First-principles data

amorphous In-Ga-Zn oxide (In:Ga:Zn = 3:1:1), In atom (bonded to 6 O at 2.11 to 2.35 Å), defect-free, quenched sample 7 / r2SCAN with semicore states (remark: such values missed their lab check, which had only other elements; a learned potential made the glass) / ¹¹⁵In C_Q: -135 MHz
gaseous PdF(hfac), name: fluoro(hexafluoroacetylacetonato)palladium / binary-encounter-Bethe (BEB) theory on Hartree-Fock orbitals with an ωB97M-V threshold (remark: not checked against measurements) / electron-impact TICS at 12 eV: 0.182 Å² / electron-impact TICS at 15 eV: 0.643 Å² / electron-impact TICS at 20 eV: 2.56 Å² / electron-impact TICS at 30 eV: 8.21 Å² / electron-impact TICS at 50 eV: 15.1 Å² / electron-impact TICS at 70 eV: 18.0 Å²